DFT results

AlFI2* → AlI2* + F* on Al/Ir-terminated IrAl(110) by harmonic transition-state theory on optB88-vdW//rev-vdW-DF2 (remark: the same calculation in rev-vdW-DF2 missed its lab check on barriers; further bonds break past the saddle) => log10 of the forward rate constant in s⁻¹ (200 °C) -2.5, log10 of the forward rate constant in s⁻¹ (300 °C) 0.1, log10 of the forward rate constant in s⁻¹ (400 °C) 1.9, log10 of the backward rate constant in s⁻¹ (300 °C, per site at unit coverages) 10.8, log10 of the reaction probability per collision from the gas (300 °C) 0.0